Simulation summary

Formula; Case; Theory; Remark; Onset of the O K-edge absorption (where the cross-section reaches 0.25 Mb) [eV]; Centroid of the O K-edge absorption (over 528 to 548 eV) [eV]; Peak energy of the O K-edge absorption (1st of 2 peaks) [eV]; Peak energy of the O K-edge absorption (2nd of 2 peaks) [eV]
amorphous InGaZnO4 (cooled at 3 K/ps); O atom (neighbours Ga at 1.86 Å (which has 4 O), In at 2.08 Å (5 O), In at 2.17 Å (6 O)), defect-free, quenched sample 8, 1 eV broadening, energy scale calibrated to ZnO's measured peak; r2SCAN with half a core hole; "such values missed their lab check; a learned potential made the glass"; 531.82; 538.57; 533.8; 537.6
amorphous ternary oxide containing indium and zinc in a mole ratio of 1 to 2; "O atom (neighbours Zn at 1.97 Å (which has 4 O), Zn at 2.07 Å (5 O), In at 2.08 Å (5 O), In at 2.29 Å (5 O); 2.93 Å from the defect) at an O vacancy (charge 0; the missing O was bonded to 1 In and 3 Zn; nearest metals Zn at 1.7 Å, Zn at 1.8 Å, In at 2.2 Å, Zn at 2.7 Å and In at 3.0 Å), broadening width 1 eV, energies corrected to reproduce the experimental peak in ZnO"; r2SCAN with a full core hole; "such values missed their lab check; a learned potential made the glass; it may ionize in a larger cell; includes a lasting rearrangement of the glass"; 530.90; 538.23; 532.2; 537.5